Calculated properties

* NiMg2O4 [Imma], Pd replacing Ni, 1 in 8: HSE06 computed widest DOS gap near the Fermi level EF 1.995 eV, computed E_LUMO − E_HOMO 1.995 eV
* wolframite-type scandium orthotantalate [P2/c], Se replacing Ta, 1 in 4: HSE06 computed widest DOS gap near the Fermi level EF 2.493 eV, computed E_LUMO − E_HOMO 1.288 eV, total spin magnetic moment of the cell 1 Bohr magnetons, largest single-site spin moment (m_max) 0.158 Bohr magnetons
* hexagonal Gd2O3 [P-3m1]: HISS computed widest DOS gap near the Fermi level EF 5.953 eV, computed E_LUMO − E_HOMO 5.953 eV, largest single-site spin moment (m_max) 6.917 Bohr magnetons [measured: Gd2O3 (cubic, Ia-3): band gap 5.4 eV]
* Ag2BaSiSe2Te2 [C2], As replacing Se, 1 in 8: HSE06 computed widest DOS gap near the Fermi level EF 1.106 eV, computed E_LUMO − E_HOMO 0.000 eV
* CuInCl4 [I-4]: r2SCAN computed widest DOS gap near the Fermi level EF 1.513 eV, computed E_LUMO − E_HOMO 1.513 eV
* InGa7AsP7 [Pm], middle pair: MS-B86bl computed widest DOS gap near the Fermi level EF 1.543 eV, computed E_LUMO − E_HOMO 1.543 eV
* molybdenum oxide tetrachloride (MoOCl4) [I4], N replacing O, 1 in 4: DD-r2SCANH (remark: doubtful: the run may have ended in a false, metastable or unconverged electronic or spin state) computed widest DOS gap near the Fermi level EF 1.954 eV
* Rb2NiF5 [P4/mmm], neutral F interstitial, 32-atom cell: HSE06 computed widest DOS gap near the Fermi level EF 2.484 eV, computed E_LUMO − E_HOMO 0.000 eV, total spin magnetic moment of the cell 3 Bohr magnetons, largest single-site spin moment (m_max) 0.879 Bohr magnetons